Simulation summary

| Formula | Symmetry | System | Theory | F–Zn nearest-neighbour bond length for charge -1 [Å] |
|---|---|---|---|---|
| inverse spinel zinc orthostannate | P4<sub>1</sub>22 | fluorine in an interstitial position | r2SCAN | 1.92 |